Simulation summary

compound; theory; remark; result
PbF₂(111) grown on MgPSe₃(0001); r²SCAN+rVV10; -; "W_sep 0.252 J/m²; shortest interfacial contact distance 3.14 Å; interfacial dipole shift 0.0677 eV"
MgAu(110) grown on CdZnTe₂(100) [zincblende (110)]; r²SCAN+rVV10; this method failed a lab check: work of separation; W_sep 0.928 J/m²